DFT results

compound  space group  case  theory  remark  result
isolated neutral In–Pt atom pair  -  energetically lowest electronic state obtained  scalar-relativistic r2SCAN  -  energy of the HOMO with the atoms 1.5 Å apart -4.33 eV; energy of the HOMO with the atoms 1.6 Å apart -4.59 eV; energy of the HOMO with the atoms 1.8 Å apart -4.88 eV; energy of the HOMO with the atoms 2 Å apart -5.03 eV; energy of the HOMO with the atoms 2.2 Å apart -4.83 eV
LaLuO3 in its perovskite form  -  (001)-oriented film under +1% biaxial strain, space group P21/m  PBEsol  not checked against measurements; 4f levels left out  theoretical band gap Eg 4.51 eV
one Sn solute atom at a substitutional site 4.0 Å under the FM Co(0001) surface  -  -  r2SCAN+rVV10 on rescaled rev-vdW-DF2 geometries  the same calculation in rev-vdW-DF2 missed its lab check on pure metals  substitution energy (Sn taken from solid α-Sn, Co returned to ferromagnetic solid Co) 0.98 eV
W  Im-3m  B atoms dispersed at random in the lattice interstices, 3.0 defects per 100 lattice sites  r2SCAN on PBEsol geometries  -  g(EF), electronic density of states per atom at the Fermi level 0.43 states/(eV atom)
model SiOCH: methylated a-SiO2, 2.8 Si-CH3 nm⁻², 1.4 OH nm⁻²  -  tricarbonyl(trimethylenemethane)ruthenium adsorbed on a full inhibitor layer of bis(dimethylamino)dimethylsilane (bound by SiMe2(NMe2)2 + H* → SiC4H12N* + C2H7N; 0.7 per nm²), supercell area 1.45 nm², p_gas = 10 Pa  transition-state theory on rev-vdW-DF2//r2SCAN+rVV10  not checked against measurements; one patch of a glass that a learned potential made; the slab may have a lower form; with estimated vibrations  log10 of the equilibrium site occupancy (fraction of sites) by the intact molecule at 250 °C, neglecting reactions -9.3
amorphous oxide of In and Ga in the atomic ratio 1:2  -  12 O atoms (those within 4 Å of the defect) at an O vacancy holding one H (charge +1; as H on metal; the missing O was bonded to 4 In; nearest metals In at 2.1 Å, In at 2.2 Å, In at 2.3 Å, Ga at 3.3 Å and In at 3.6 Å)  r²SCAN  not checked against measurements; a learned potential made the glass; without the cell's charged background, about 0.2 eV higher per unit of positive charge  average initial-state O 1s core-level binding energy shift relative to the same atoms in the defect-free structure 0.06 eV
RhCl(PF3)2* -> Rh(PF3)2* + Cl* on RhSi(011) with the MnP structure, Si-terminated, in the b < a < c setting  -  -  rev-vdW-DF2  the barrier may be too low, as DFT didn't follow the whole path; it probably has a faster way to split  breaking Rh-Cl bond distance at the TS 3.89 Å; magnitude of the imaginary frequency at the transition state in the rigid-slab approximation 26 1/cm; net Bader charge of the adsorbate at the transition state -0.96 e; E_ZPE(TS) − E_ZPE(IS) -0.01 eV
2H-WS2  P63/mmc  Te on S's site  r2SCAN+rVV10  -  Q_Bader(Te), q = 0 -0.11 e
low-density amorphous InGaZnO4 (4.75 g/cm³)  -  In atom (bonded to 5 O; 3.77 Å from the defect) at interstitial H (charge -1; as H on metal; nearest metals Zn at 1.6 Å, Zn at 1.7 Å, Ga at 3.7 Å, In at 3.8 Å and Zn at 3.9 Å)  r²SCAN  not checked against measurements; a learned potential made the glass; usually not the lowest form at this charge; includes a lasting rearrangement of the glass; without the cell's charged background, about 0.2 eV higher per unit of positive charge; with the core hole its sign may differ  ΔEB(In 1s, initial state) with respect to the pristine-film In average 0.05 eV; In 1s BE shift (initial state only, same atom, defective minus pristine) 0.02 eV
HF2⁻-mediated Ga–P bond scission in the GaP model cluster Ga(OH)2(H2O)-PH2 in water  -  with 3 extra explicit water molecules and 1 M etchant, route where the new group first attaches to the metal  r2SCAN-D4/SMD//B3LYP-D4  this method missed its lab check; in ωB97M-V/SMD it lies below a neighboring minimum, so is no barrier from that side; includes the metal's uptake of water; the metal may hold too few waters  free energy of the third transition state (Ga-P bond breaking) with respect to the isolated reactants at 25 °C -17.3 kJ/mol
PtAg3  Pm-3m  r2SCAN structure  r2SCAN + spin-orbit coupling + Boltzmann transport with a constant mean free path  the same calculation in r2SCAN missed its lab check  single-band carrier concentration at 295 K from the absolute value of the mean RH 3.50 ×10²² cm⁻³; Hall-effect mobility at 295 K per nm of carrier mean free path 1.60 cm² V⁻¹ s⁻¹
CH2C(CH)CH2* decomposition to CH2C(C)CH2* + H* over Mo/N-terminated β-Mo2N(001)  -  -  harmonic transition-state theory on rev-vdW-DF2  this method missed its lab check on barriers; the program warned about an electronic state  log10 of the forward rate coefficient in s⁻¹ at 200 °C 11.7; log10 of the forward rate coefficient in s⁻¹ at 300 °C 11.9; log10 of the forward rate coefficient in s⁻¹ at 400 °C 12.1; log10 of the backward rate constant in site⁻¹ s⁻¹ at 300 °C and unit coverages 9.0
gas-phase dissociative electron attachment e⁻ + PGMEA → CH3OCH2CHCH3⁻ (as loosely held pieces) + OAc  -  parent molecule: 1-methoxy-2-propyl acetate  ωB97M-V//ωB97X-D3(BJ)  not checked against measurements  thermochemical reaction threshold ΔE(0 K) 2.76 eV
the gas-phase abstraction RhCl(CO)2 + SiCl3 → Rh(CO)2 + SiCl4  -  -  PW6B95-D3(BJ)//ωB97X-D3(BJ)  the same calculation in ωB97M-V missed its lab check on transition metals' reaction enthalpies  ΔH_rxn at 298 K -98.3 kJ/mol
ScPt2Si  Cmcm  geometry optimized at the r²SCAN level, axis convention a < c < b  LAK  -  ballistic-limit conductance per cross-sectional area, current crossing the (111) plane 0.417 ×10¹⁵ S/m²
C2H5 adsorbate on Rh(211)  -  -  rev-vdW-DF2  this method missed its lab check  reaction energy of formation from gaseous CH4 and gaseous H2 0.59 eV